Calculated properties

Calculations on tetragonal Ba4AsP (P4/mmm, no. 123) with GGA-PBEsol yield a lowest optical phonon at the zone centre (negative if imaginary) of 40.11 cm⁻¹.
With AM05, we obtain for Ca3Ru4Ge4 (I-43m) a density of states within about 0.4 eV of the Fermi level of 0.543 states/eV per atom.
Calculations on the (001) surface of Mg4PdBi (C2/c) (7.9 Å film) with HSE06 yield a density of states within about 0.2 eV of the Fermi level of 0.318 states/eV per atom.
Calculations on substitutional Cd on the Tl site (6-fold site) in rhombohedral NaAgTl2F6 (R3, no. 146) (1 in every 6 substituted) with HSE06 yield a lattice constant a of 6.184 Å, a lattice constant c of 16.06 Å, a mean distance from the doped site to its 6 nearest neighbours of 2.275 Å and a change in volume per atom of -1.911 %.
Calculations on a (010)-oriented surface of monoclinic Ge6SiC (Cm, no. 8) (7.5 Å thick layer) with HSE06 yield a calculated smallest direct gap of 0.627 eV.
Calculations on a neutral Hf-on-Pd antisite in HfFe4Pd (F-43m) (24-atom cell, from the pure elements) with r2SCAN+rVV10 yield a defect formation energy of -0.5 eV.
Calculations on Cs3IrF6 (C2/m) with DD-RSH-CAM yield a calculated widest gap near the Fermi level of 8.187 eV and a calculated gap between filled and empty levels of 8.187 eV.
Calculations on the (010) surface of BaMgSi (Pnma) (9.5 Å film) with HSE06 yield a calculated smallest direct gap of 0.530 eV.
With GGA-PBEsol, we obtain for substitutional In on the Zn site (7-fold site) in hexagonal La2Zn6Ge3 (P-62m, no. 189) (1 in every 18 substituted) a density of states within about 0.4 eV of the Fermi level of 0.229 states/eV per atom.
With r²SCAN, we obtain for a (110)-oriented surface of cubic HfTiMoCo (F-43m, no. 216) (4.4 Å thick layer) a density of states within about 0.2 eV of the Fermi level of 1.132 states/eV per atom.
Calculations on substitutional Be on the Ga site (site 7 of 7) in triclinic Ga7P2As3Sb2 (P1, no. 1) (1 in every 14 substituted) with GGA-PBEsol yield a substitution energy of 0.4 eV.
Calculations on Sc4Ir3Ag (P4/mmm) with r²SCAN yield a lattice constant a of 3.178 Å and a lattice constant c of 13.86 Å.
With r²SCAN, we obtain for FrK2CrO4 (I-42m) a lattice constant a of 6.411 Å and a lattice constant c of 7.863 Å.
Calculations on trigonal Li2Nb2Se3S (P3m1, no. 156) with r2SCAN+D3(BJ)-ATM yield a volume of 17 Å³/atom.
Calculations on a neutral As-on-In antisite (next to 4 Sb) in InAlAsSb (Cm) (32-atom cell, from the pure elements) with rMS-RPBEl (remark: doubtful: it includes the strain energy of another functional's geometry) yield a defect formation energy of 1.0 eV.
Calculations on Ga substituting for B in BaPt4B4 (I4/m) (1 in 12) with rev-vdW-DF2 yield a density of states within about 0.4 eV of the Fermi level of 0.264 states/eV per atom.